Compound  Space group  Case  Functional  Result
CsMoO2F3  Imma  -  r2SCAN meta-GGA  Pugh ratio (K/G) 2.44; v_l 2.96 km/s; transverse wave speed c_T 1.52 km/s; Debye velocity 1.71 km/s; Debye temperature θ_D 193 K; minimal lattice thermal conductivity (k_min) 0.48 W m-1 K-1
C22H32N2O11  No. 1  -  r²SCAN+rVV10  bulk modulus B_0 14 GPa
BaPt2SnSb  No. 11  121Sb Mössbauer spectrum  r2SCAN meta-GGA  δ_IS (Sb, rel. to InSb) 0.89 mm/s; Sb Mössbauer quadrupole coupling constant e²qQ -2.35 mm/s; EFG tensor eigenvalue V_zz for Sb 5.35 ×10²¹ V/m²; η_Q(Sb) 0.11
ordered MnBr0.5Cl1.5  No. 12  -  HSE06 hybrid DFT  calculated minimum direct band gap 4.28 eV
Cu3MnSe4  No. 215  -  r2SCAN meta-GGA  wavelength of the dip in reflectivity 680 nm; reflectivity at the dip wavelength 16 %
HgIn  R-3m  -  r2SCAN meta-GGA  plasma frequency ω_p 9.13 eV; root-mean-square Fermi velocity 14.1 ×10⁵ m/s; ρ·λ 8.55 ×10⁻¹⁶ Ω m²; lowest plasma frequency ω_p 8.92 eV; largest intraband plasma frequency 9.54 eV; electrical resistivity times electron mean free path (ρ·λ) for transport along the best axis 7.81 ×10⁻¹⁶ Ω m²
TiMn4Al3  No. 123  -  r2SCAN meta-GGA  absorptive part of the interband relative permittivity at 0.5 eV 51; absorptive part of the interband relative permittivity at 0.75 eV 28; absorptive part of the interband relative permittivity at 1 eV 20; absorptive part of the interband relative permittivity at 1.25 eV 22; absorptive part of the interband relative permittivity at 1.5 eV 20; absorptive part of the interband relative permittivity at 2 eV 19
Y4Ga2Ge5  No. 10  -  r2SCAN meta-GGA  plasma frequency ω_p 3.82 eV; root-mean-square Fermi velocity 6.84 ×10⁵ m/s; ρ·λ 24.7 ×10⁻¹⁶ Ω m²; lowest plasma frequency ω_p 3.10 eV; largest intraband plasma frequency 4.79 eV; electrical resistivity times electron mean free path (ρ·λ) for transport along the best axis 17.8 ×10⁻¹⁶ Ω m²